Computed values

We ran r²SCAN with half a core hole on an O atom (of a hydroxyl; neighbours In at 2.23 Å (which has 5 O), In at 2.28 Å (6 O), In at 2.52 Å (6 O); H at 0.974 Å; 0.97 Å from the defect) at interstitial H (charge +1; as a hydroxyl; nearest metals In at 2.4 Å, In at 2.6 Å, Ga at 2.9 Å, In at 3.0 Å and Ga at 3.1 Å) in amorphous InGaZnO4 (a-InGaZnO4) (1 eV smearing, energy calibration from the experimental ZnO peak position) (remark: such values missed their lab check; a learned potential made the glass) and found that its onset of the O K-edge absorption (where the cross-section reaches 0.25 Mb) is 533.62 eV, its centroid of the O K-edge absorption (over 528 to 548 eV) is 539.71 eV, its peak energy of the O K-edge absorption (1st of 2 peaks) is 536.5 eV and its peak energy of the O K-edge absorption (2nd of 2 peaks) is 540.4 eV.
We ran r²SCAN with half a core hole on an O atom (neighbours In at 2.11 Å (which has 5 O), In at 2.12 Å (6 O), In at 2.13 Å (6 O), In at 2.34 Å (6 O)) in amorphous In2O3 (a-In2O3) (quenched structure 3, no defects, broadening of 1 eV, energy axis shifted so the ZnO peak matches experiment) (remark: such values missed their lab check; a learned potential made the glass) and found that its onset of the O K-edge absorption (where the cross-section reaches 0.25 Mb) is 531.68 eV, its centroid of the O K-edge absorption (over 528 to 548 eV) is 538.26 eV, its peak energy of the O K-edge absorption (1st of 3 peaks) is 533.6 eV, its peak energy of the O K-edge absorption (2nd of 3 peaks) is 539.7 eV and its peak energy of the O K-edge absorption (3rd of 3 peaks) is 546.0 eV.
When an O atom (neighbours In at 2.07 Å (which has 6 O), In at 2.12 Å (6 O), In at 2.21 Å (6 O), Zn at 2.30 Å (5 O)) in a-In–Ga–Zn–O with cation ratio In:Ga:Zn = 10:1:1 (quenched structure 3, no defects, broadening of 1 eV, energy axis shifted so the ZnO peak matches experiment) is calculated with r²SCAN with a full core hole (remark: such values missed their lab check; a learned potential made the glass), the onset of the O K-edge absorption (where the cross-section reaches 0.25 Mb) is 531.29 eV, the centroid of the O K-edge absorption (over 528 to 548 eV) is 538.29 eV, the peak energy of the O K-edge absorption (1st of 2 peaks) is 532.9 eV and the peak energy of the O K-edge absorption (2nd of 2 peaks) is 539.9 eV.
We ran LAK with a full core hole on r²SCAN geometries on an O atom (of a hydroxyl; neighbours Ga at 1.86 Å (which has 4 O), In at 2.14 Å (5 O); H at 1.038 Å; 1.04 Å from the defect) at interstitial H (charge +1; as a hydroxyl; nearest metals Ga at 2.4 Å, In at 2.7 Å, Ga at 2.8 Å, In at 2.9 Å and In at 3.1 Å) in amorphous In-Ga oxide (In:Ga = 1:1) (1 eV broadening, energy scale calibrated to ZnO's measured peak) (remark: such values missed their lab check; a learned potential made the glass; includes a lasting rearrangement of the glass) and found that its onset of the O K-edge absorption (where the cross-section reaches 0.25 Mb) is 533.02 eV, its centroid of the O K-edge absorption (over 528 to 548 eV) is 539.79 eV, its peak energy of the O K-edge absorption (1st of 4 peaks) is 534.7 eV, its peak energy of the O K-edge absorption (2nd of 4 peaks) is 537.6 eV, its peak energy of the O K-edge absorption (3rd of 4 peaks) is 540.5 eV and its peak energy of the O K-edge absorption (4th of 4 peaks) is 543.9 eV.
When an O atom (of a hydroxyl; neighbours Ga at 1.86 Å (which has 4 O), Zn at 1.91 Å (4 O); H at 1.005 Å; 1.0 Å from the defect) at interstitial H (charge +1; as a hydroxyl; nearest metals Zn at 2.4 Å, Ga at 2.5 Å, Zn at 2.6 Å, Zn at 2.8 Å and Zn at 2.9 Å) in a-In–Ga–Zn–O with cation ratio In:Ga:Zn = 1:3:6 (1 eV smearing, energy calibration from the experimental ZnO peak position) is calculated with r²SCAN with half a core hole (remark: such values missed their lab check; a learned potential made the glass), the onset of the O K-edge absorption (where the cross-section reaches 0.25 Mb) is 534.08 eV, the centroid of the O K-edge absorption (over 528 to 548 eV) is 540.66 eV, the peak energy of the O K-edge absorption (1st of 2 peaks) is 541.2 eV and the peak energy of the O K-edge absorption (2nd of 2 peaks) is 546.5 eV.
We ran LAK with a full core hole on r²SCAN geometries on an O atom (of a hydroxyl; neighbours Ga at 1.94 Å (which has 4 O), Zn at 2.05 Å (4 O), Zn at 2.21 Å (5 O); H at 0.998 Å; 1.0 Å from the defect) at interstitial H (charge +1; as a hydroxyl; nearest metals Ga at 2.4 Å, Zn at 2.5 Å, Zn at 2.6 Å, Zn at 2.8 Å and Ga at 2.9 Å) in a-In–Ga–Zn–O with cation ratio In:Ga:Zn = 1:1:2 (1 eV smearing, energy calibration from the experimental ZnO peak position) (remark: such values missed their lab check; a learned potential made the glass) and found that its onset of the O K-edge absorption (where the cross-section reaches 0.25 Mb) is 534.29 eV, its centroid of the O K-edge absorption (over 528 to 548 eV) is 539.44 eV, its peak energy of the O K-edge absorption (1st of 3 peaks) is 537.1 eV, its peak energy of the O K-edge absorption (2nd of 3 peaks) is 538.7 eV and its peak energy of the O K-edge absorption (3rd of 3 peaks) is 546.5 eV.
We ran r²SCAN with half a core hole on the mean spectrum of 8 random O atoms in a-In–Ga–Zn–O with cation ratio In:Ga:Zn = 3:1:1 (quenched structure 1, no defects, broadening of 1 eV, energy axis shifted so the ZnO peak matches experiment) (remark: such values missed their lab check; a learned potential made the glass) and found that its onset of the O K-edge absorption (where the cross-section reaches 0.25 Mb) is 531.63 eV, its centroid of the O K-edge absorption (over 528 to 548 eV) is 538.58 eV, its peak energy of the O K-edge absorption (1st of 3 peaks) is 534.1 eV, its peak energy of the O K-edge absorption (2nd of 3 peaks) is 537.9 eV and its peak energy of the O K-edge absorption (3rd of 3 peaks) is 545.8 eV.
We ran r²SCAN with half a core hole on an O atom (neighbours Zn at 1.96 Å (which has 4 O), In at 2.12 Å (5 O), In at 2.13 Å (5 O), In at 2.23 Å (5 O); 3.53 Å from the defect) at an O vacancy (charge +2; the missing O was bonded to 4 In; nearest metals In at 1.8 Å, In at 2.3 Å, In at 2.7 Å, In at 2.7 Å and In at 3.4 Å) in amorphous InZnO_x (In/Zn = 1/1) (1 eV smearing, energy calibration from the experimental ZnO peak position) (remark: such values missed their lab check; a learned potential made the glass; the structure isn't a minimum in HSE06; includes a lasting rearrangement of the glass) and found that its onset of the O K-edge absorption (where the cross-section reaches 0.25 Mb) is 531.80 eV, its centroid of the O K-edge absorption (over 528 to 548 eV) is 538.64 eV, its peak energy of the O K-edge absorption (1st of 2 peaks) is 533.6 eV and its peak energy of the O K-edge absorption (2nd of 2 peaks) is 538.5 eV.